DFT results

rev-vdW-DF2//r2SCAN+rVV10 run on SiH2(NMe2)2 adsorbed on α-cristobalite SiO2(101) with 2.4 OSiMe3 and 2.4 OH per nm², coverage 0.61 per nm², intact (remark: not checked against measurements; distant slab atoms move, so it may depend on the cell's size; one of several forms of this termination) finished: E_ads (negative for stable adsorption) = -0.59 eV
ωB97M-V//r2SCAN+rVV10 run on HCl adsorbed on clean Si(100)-(2×2), primitive cell, buckled dimers, non-dissociative adsorption, θ = 0.85 nm⁻² (remark: the same calculation in r2SCAN+rVV10 missed its lab check; at best metastable, as a reacted form is lower in r2SCAN+rVV10) finished: E_ads (negative for stable adsorption) = -0.43 eV
rev-vdW-DF2//r2SCAN+rVV10 run on adsorption structure of MoO2Cl2 on bare, non-hydroxylated m-HfO2(001), non-dissociative adsorption, θ = 0.95 nm⁻² (remark: not checked against measurements; partly dissociated, with a bond stretched by over 18%; the surface is metastable, as it has a lower form; at best metastable, as a reacted form is lower in r2SCAN+rVV10; a bond of the surface opens) finished: E_ads (negative for stable adsorption) = -3.29 eV
HSE06-D3//r2SCAN+rVV10 run on BCl3 on amorphous Al2O3 (7.2 F per nm²), non-dissociative adsorption, θ = 0.90 nm⁻² (remark: not checked against measurements; partly dissociated, with a bond stretched by over 18%; one small patch, and a learned potential made the glass; the surface is metastable, as it has a lower form; at best metastable, as a reacted form is lower in r2SCAN+rVV10; a bond of the surface opens) finished: E_ads (negative for stable adsorption) = -1.52 eV